rhombohedral SnBi2CaO6 (R-3, No. 148) (-0.75% biaxial strain in the (0001) plane) was studied in AM05 (remark: doubtful), where its direction-averaged hole mass mh (harmonic mean) equals 4.956 m₀.
monoclinic Ni2CoPtSi4 (Pm, No. 6) was studied in r2SCAN (remark: doubtful: it includes the strain energy of another functional's geometry), where its heat of formation equals -0.54 eV/atom.
Within AM05, a free-standing 2D crystal of Pt2Hf2Se3S5 (+3% biaxial strain in its plane) is found to have an E_vac − E_CBM of 4.64 eV.
Within PBE0@PBE, monoclinic SrSeS (Cc, No. 9) (on the lattice of BaSeS) is found to have a calculated direct band gap of 2.556 eV.